Simulation summary

crystal & symmetry & case & method & remark & result \\
\hline
InIrZrMg & F-43m, No. 216 & - & HSE06 & - & calculated lowest direct band-gap energy E_dir 1.851 eV \\
BiZr2Sc & Cmcm, No. 63 & (1 1 0)-oriented surface, 8.3 Å thick & HSE06 & - & D(E) averaged from about 0.2 eV below to about 0.2 eV above EF 0.843 states/eV per atom \\
Ca2Fe2O4BrCl & Cm & - & PBEsol & - & E_form -1.95 eV atom⁻¹ \\
La2W2O9 & P-1 & Ti substituting for W (5-fold site), 1 in 4 & PBEsol & - & calculated maximum gap around the Fermi energy 3.310 eV; calculated gap between the highest occupied and lowest unoccupied levels 3.310 eV \\
InAuZr & P-62m, No. 189 & - & PET-OMat-S (machine-learned potential) & - & cell volume per atom 21.0 Å³/atom \\
Cd3SnTe4 & I-42m & neutral Cd-on-Sn antisite, 32-atom cell, from the pure elements & HSE06 & doubtful: it includes the strain energy of another functional's geometry & E_f -1.36 eV \\
V2TaSi6 & C222, No. 21 & - & PET-OMAD-S (machine-learned potential) & - & lowest q = 0 optical phonon frequency ν_opt (minus sign if imaginary) 143.0 cm⁻¹ \\
SnGa2La2 & P4/mbm, No. 127 & Zn_Ga center, substituted fraction x = 1/12 & HSE06 & - & D(E) averaged from about 0.4 eV below to about 0.4 eV above EF 0.455 states/eV per atom \\